Simulation summary

With LC-ωPBE, we obtain for ZnSiO$_{3}$ (zinc metasilicate) (R3c, rhombohedral) a calculated band gap of 11.69 eV.